Calculated properties

CuEuSF (P4/nmm), +2% uniaxial strain along [001], other dimensions held
functional: LDA
magnetic moment per atom: 1.75 μB/atom

RuAgP (F-43m)
functional: r²SCAN
near-Fermi-level density of states (DOS, window half-width ≈ 0.2 eV): 0.524 states/eV per atom
average Fermi velocity: 5.952 10⁵ m/s
Hill shear modulus: 41.26 GPa
aggregate Young's modulus Y (VRH): 114.6 GPa
C<sub>11</sub>: 254.9 GPa
C<sub>12</sub>: 131.6 GPa

HfAg<sub>3</sub>KTe<sub>4</sub> (P-43m)
functional: PBEsol
m<sub>e</sub>*: 0.34 mₑ

hexagonal ordered Rb0.5K0.5BaSb (P-6m2)
functional: PBEsol
C<sub>33</sub>: 44.18 GPa
C<sub>44</sub>: 16.93 GPa
Poisson's ratio (Hill): 0.245
longitudinal acoustic velocity (polycrystalline average): 3.078 km/s
polycrystalline transverse sound velocity: 1.789 km/s
Debye characteristic temperature from elastic data: 175.8 K